Calculated properties

According to r2SCAN ΔSCF on r2SCAN+rVV10 geometries, a surface N atom (bonded to 2 H and Si, and to Si of the adsorbate; 0.9 Å below the adsorbate-free surface's top heavy atom) beside intact adsorbed SiH2Cl2 on NH2/NH-terminated a-Si3N4 (4.3 NH2 nm⁻², 4.3 NH nm⁻²) (0.86 nm⁻² coverage) (remark: its lab check passed, but had no case like this; one small patch, and a learned potential made the glass; the surface is metastable, as it has a lower form) has a core-level N 1s binding energy (from the vacuum level of the adsorbate-free surface, calibrated to one measured line) of 403.31 eV, a core-level N 1s binding-energy shift (relative to the substrate's own line) of 2.29 eV, an initial-state part of the N 1s shift (relative to the substrate's own line) of 1.73 eV and a final-state (screening) part of the N 1s shift (relative to the substrate's own line) of 0.56 eV. According to r2SCAN meta-GGA, an O atom (bonded to 2 In and 2 Zn; 2.86 Å from the defect) at an O vacancy holding one H (charge +1; as H on metal; the missing O was bonded to 3 In; nearest metals In at 2.0 Å, In at 2.1 Å, In at 2.2 Å, In at 3.2 Å and Ga at 3.6 Å) in amorphous oxide with a metal composition of In:Ga:Zn = 3:1:1 (remark: not checked against measurements; a learned potential made the glass; without the cell's charged background, about 0.2 eV higher per unit of positive charge; with the core hole its sign may differ) has an initial-state O 1s binding-energy shift (relative to its element's mean in the defect-free film) of -0.11 eV and an initial-state O 1s binding-energy shift (relative to the same atom without the defect) of 0.14 eV. According to rev-vdW-DF2, MeSH adsorbed on bare RuO2(110) (coverage 0.85 per nm², reacted: split into CH3S (on Ru) and H (on O), 1 S-H bond opened) (remark: the same calculation in r2SCAN+rVV10 missed its lab check; other products may be lower) has a reactive adsorption energy from the gas (negative if exothermic) of -2.26 eV. According to DFT (PBEsol), the step along [011] on the Al-terminated (100) surface of RuAl (ruthenium aluminide) (Pm-3m) (vicinal (3 -1 1), 6.3 Å terraces, step height one layer, no reconstruction, stoichiometric, lowest-energy PBEsol edge termination at mid-range μ, minimum edge CN = 6 on Al, for Al with CN = 10 within 3.09 Å) has an outward displacement from the bulk site (normal to the vicinal surface) of 0.00 Å and a mean change in its bond lengths from the bulk of -0.2 %. According to DFT (PBEsol), polar orthorhombic (Pca21) ZrO2 with Y on 6.25% of the cation sites and compensating vacancies on 1.56% of the O sites (clamped to the polar phase's (111) plane at +1% biaxial strain, in its own lowest orientation, one quasi-random Zr30Y2O63 cell) (remark: not checked against measurements) has a calculated band gap (counting any defect levels) of 3.38 eV. At the scalar-relativistic Hartree-Fock level, an isolated pair of neutral Be and Ir atoms (lowest electronic state found, relative to the separate atoms) (remark: not checked against measurements; lacks spin-orbit coupling, which matters here) shows an interaction energy (1.3 Å apart) of 8.848 eV, an interaction energy (1.4 Å apart) of 5.048 eV, an interaction energy (1.5 Å apart) of 2.664 eV and an interaction energy (1.6 Å apart) of 1.202 eV. At the r2SCAN meta-GGA level, an In atom (bonded to 6 O at 2.04 to 2.57 Å) in amorphous oxide with a metal composition of In:Ga:Zn = 5:1:6 (melt-quench model no. 4, without defects) (remark: such values missed their lab check, which had only other elements; a learned potential made the glass) shows a quadrupole coupling C_Q of ¹¹⁵In of -367 MHz and a field-gradient asymmetry η of 0.44. At the r2SCAN+rVV10 level, a Si atom (in H4NSi2; bonded to 3 H and N) of reacted trisilylamine (split into SiH2 (on N and Ta), 3 × H (on Ta) and H4NSi2 (on N and Ta)) on clean (100) facet of the cubic polymorph of TaN (distorted structure) (0.65 nm⁻² coverage) (remark: the thin slab distorts; the surface is metastable, as it has a lower form; other products may be lower) shows a shortest bond length Si-H of 1.48 Å, a longest bond length Si-H of 1.55 Å, a bond length Si-N of 1.68 Å and a height above the adsorbate-free surface's top heavy atom of 2.2 Å. According to rev-vdW-DF2, the reaction Al(CH3CH(CH2)CH3)(N(CH3)2)* → Al(N(CH3)2)* + CH3CH(CH2)CH3* on Al-terminated γ-TiAl(110) has a Al-C distance in the transition state (breaking bond) of 2.75 Å, a magnitude of the transition state's imaginary frequency (rigid slab) of 70 cm-1, a net Bader charge on the adsorbate in the transition state of -1.19 e and a zero-point correction to the forward barrier of -0.03 eV. At the PBE0-D3(BJ)/SMD//B3LYP-D4 level, the aqueous-phase conversion of H3PO4 and Si(OH)3(OS(O)2(OH)) to Si(OH)3(OP(O)(OH)2) and H2SO4 (solutes in molecular (undissociated) form, 1 M in pure water, implicit solvation only) (remark: checked against only a few measurements) shows a Gibbs energy of reaction at 25 °C of -7.3 kJ/mol. At the binary-encounter-Bethe (BEB) theory on Hartree-Fock orbitals with an ωB97M-V threshold level, gaseous BMe2(OH2) (name: aquadimethylboron) (remark: not checked against measurements) shows a total electron-impact ionization cross section at 8 eV of 0.590 Å², a total electron-impact ionization cross section at 10 eV of 1.06 Å², a total electron-impact ionization cross section at 12 eV of 1.43 Å², a total electron-impact ionization cross section at 15 eV of 2.34 Å², a total electron-impact ionization cross section at 20 eV of 4.63 Å² and a total electron-impact ionization cross section at 30 eV of 7.94 Å². At the r2SCAN ΔSCF on r2SCAN+rVV10 geometries level, a Si atom (in C3H9Si; bonded to 3 C, and to N of the surface) of the adsorbed product of the step N-H* + SiMe3(NMe2) → N-SiMe3* + HNMe2 on aminated (001) surface of monoclinic HfO2 with 3.8 bridging NH2 and 3.8 bridging OH groups per nm² (0.95 nm⁻² coverage) (remark: its lab check passed, but had no case like this; the surface is metastable, as it has a lower form; the product may have lower forms) shows a core-level Si 2p3/2 binding energy (from the vacuum level of the adsorbate-free surface, calibrated to one measured line) of 104.71 eV. At the PBEsol ΔSCF on r2SCAN geometries level, S on Si's site next to S on Si's site in diamond cubic Si (Fd-3m) (charge +2, atom: Si with 1 S at 2.29 Å and 3 Si at 2.33 to 2.37 Å, 2.3 Å from the defect) (remark: such values missed their lab check; one k-point can split like atoms by about 0.3 eV; the frozen core may make Si's shifts 10 to 20% too large) shows a core-level Si 2p binding-energy shift (relative to the perfect crystal) of 1.27 eV. At the scalar-relativistic PBE0 level, an isolated pair of neutral Mn and Sr atoms (lowest electronic state found, relative to the separate atoms) (remark: not checked against measurements) shows an interaction energy (2 Å apart) of 2.681 eV, an interaction energy (2.2 Å apart) of 1.886 eV, an interaction energy (2.4 Å apart) of 1.327 eV, an interaction energy (2.6 Å apart) of 0.772 eV, an interaction energy (2.8 Å apart) of 0.468 eV and an interaction energy (3 Å apart) of 0.347 eV. At the r2SCAN-D4//ωB97X-D3(BJ) level, the gas-phase dissociation RhCp(CO)(CNMe) → RhCp(CNMe) + CO (CNMe: methyl isocyanide) (remark: not checked against measurements; a ground state's spin is unsure) shows a bond dissociation energy at 0 K of 2.65 eV. At the PBE0-D3(BJ)//ωB97X-D3(BJ) level, the gas-phase dissociative ionization e⁻ + SbCl2(NMe2) → SbCl(NMe2) + Cl⁺ + 2 e⁻ (remark: not checked against measurements) shows a thermochemical threshold energy at 0 K of 16.47 eV.